NH2/NH-terminated β-Si3N4(0001) with 6.0 NH2 nm⁻² and 6.0 NH nm⁻², N atom (in Cl4H5HfN3Ta; bonded to 2 H, Ta and Hf) of the adsorbed product of the step Hf-N-H* + TaCl5 → Hf-N-TaCl4* + HCl (earlier: HfCl4 binds at N-H and loses Cl as HCl, then NH3 replaces the grafted group's Cl with NH2, releasing HCl (three times)), coverage 0.67 × 10¹⁴ cm⁻² by HSE06 ΔSCF on r2SCAN+rVV10 geometries (remark: its lab check passed, but had no case like this; the product may have lower forms) => N 1s core-electron binding energy (CEBE) from the adsorbate-free substrate's vacuum level on a scale anchored to one measured line 401.78 eV, N 1s chemical shift referenced to the substrate's own N 1s line 1.35 eV
α-cristobalite SiO2(101) slab with 4.9 Si-bound CH3 per nm² of surface, N atom (in F2N; bonded to 2 F, and to C of the surface) of reacted NF3 (split into CH3F2N (with CH3 from the slab, with no bond to the surface) and F (on Si)), coverage 0.61 × 10¹⁴ cm⁻² by PBEsol ΔSCF on r2SCAN+rVV10 geometries (remark: its lab check passed, but had no case like this; other products may be lower; less sure, as electrons probably drifted into a level that the hole pulls down) => N 1s core-electron binding energy (CEBE) from the adsorbate-free substrate's vacuum level on a scale anchored to one measured line 409.21 eV